Simulation summary

r2SCAN meta-GGA predicts that CuZr (Cmcm) (-1.5% biaxial strain in the (100) plane) has a lattice parameter a of 3.301 Å, a b lattice parameter of 10.30 Å, a unit-cell parameter c of 4.052 Å, a ρ of 7.459 g/cm^3, an average nearest-neighbor distance of 2.620 Å and a shortest bond length from Cu to its first coordination sphere of 2.502 Å. In the lab, unstrained CuZr (amorphous) shows a density of 7.3 g/cm³.